{"formula": "WCo₃Al₂", "sg": "P4/mmm, tetragonal", "case": "+0.75% biaxial strain parallel to (001)", "xc": "AM05", "atomic volume [Å3/atom]": 11.7}
{"formula": "Au₂GaSb", "sg": "R3m, rhombohedral", "xc": "PBEsol", "lowest optical-branch frequency at the BZ center (negative for an imaginary mode) [cm^-1]": 63.71, "phonon-limited basal-plane resistivity at 300 K [uOhm cm]": 15.19, "phonon-limited resistivity along the c axis at 300 K [uOhm cm]": 17.57, "λ": 0.682, "conduction-electron mean free path at 300 K [nm]": 7.050}
{"formula": "Cs₂Na₂HgAs₂", "sg": "R3̄m, rhombohedral", "xc": "BLYP+D3(BJ)", "lowest optical-branch frequency at the BZ center (negative for an imaginary mode) [cm^-1]": 26.91}
{"formula": "Sr₄SnPbO₈", "sg": "C2/m, monoclinic", "xc": "HSE06", "remark": "doubtful", "reciprocal of the direction-averaged inverse hole effective mass [mₑ]": 2.071}